a free-standing (011) slab of monoclinic (P21/c) Hf0.5Zr0.5O2 with 8 cation layers (Hf/Zr on alternate atomic planes, both surfaces substituted, each with 1 × (3 O → 2 N) per 38 Å² cell) was studied in HSE06 on r²SCAN+rVV10 geometries (remark: this method missed its lab check; the k-mesh can miss a band edge), where its ionisation energy I from bulk Ev at the face with higher E_vac equals 5.92 eV and its ionisation energy from the bulk band edge (face with the lower vacuum level) equals 5.88 eV.

Within r²SCAN+rVV10, free-standing wz-AlN(0001) (bulk space group P6_3mc, thickness of 7 cation layers) (2×2 periodicity with 3 × (OH⁻ on the positive-polarization face + H⁺ on the negative-polarization face), In_Al doping of 1 per 33 Å² cell in the middle layers) (remark: not checked against measurements; sensitive to the arrangement of H; the k-mesh can miss a band edge) is found to have an ionization energy at the positive polar face of 5.38 eV, an IE of the P⁻ face of 3.74 eV, a depth of the conduction band minimum below the vacuum level of the positive polar face of 2.43 eV, an Eea (negatively polarised face) of 0.79 eV and a theoretical bandgap (counting any surface states) of 2.95 eV.

Within HSE06 on r²SCAN+rVV10 geometries, a free-standing (100) film of 6 cation layers cut from polar orthorhombic (Pca21) ZrO2 (polar axis c, with 1 × (3 O replaced by 2 N) on each face per 26 Å² cell) (remark: not checked against measurements; the k-mesh can miss a band edge) is found to have an E_vac − E_VBM averaged over both surfaces of 7.46 eV and an electron affinity E_vac − EC (avg. of both sides) of 3.37 eV.

a substrate-free HfO2 film with a thickness of 6 cation layers, cut parallel to the (111) plane of the polar Pca21 crystal (polar axis ∥ c, per 1×2 cell (90 Å²): 2 adsorbed OH⁻ (+P face), 2 adsorbed H⁺ (−P face), 1 Si_Hf (outermost cation layer, +P face)) was studied in r²SCAN+rVV10 (remark: not checked against measurements; sensitive to the arrangement of H; the k-mesh can miss a band edge), where its ionization energy at the positive polar face equals 6.88 eV, its IE of the P⁻ face equals 6.30 eV, its depth of the conduction band minimum below the vacuum level of the positive polar face equals 2.49 eV, its Eea (negatively polarised face) equals 1.91 eV and its theoretical bandgap (counting any surface states) equals 4.39 eV.